Computed values

## diffusion of the pair of substitutional Ti and a vacancy on Al sites along the Σ5 (310)[001] symmetric tilt grain boundary in CsCl-type IrAl
PBEsol results
remark: not checked against measurements
defect segregation energy with respect to bulk IrAl (negative = bound): -0.37 eV